Computed values

compound & system & method & remark & result \\
\hline
H diffusion along the Σ11 symmetric tilt grain boundary of fcc Au with boundary plane (113) and tilt axis [1-10] & - & r2SCAN & this method missed its lab check & diffusion barrier of interstitial H along [1-10] 0.20 eV; diffusion barrier of interstitial H along [33-2] 0.25 eV \\
H diffusion along the coincidence interface of Ru(0001) with Ti(0001) & 16:13 interface supercell, azimuthal rotation 13.9°, misfit strain of 2.2% and 2.2% taken up by Ti & PBEsol & the same calculation in r2SCAN missed its lab check; an idealized interface; the defect probably lies lower away from the interface & diffusion barrier of interstitial H along [2-1-10] 0.45 eV; diffusion barrier of interstitial H along [01-10] 0.45 eV \\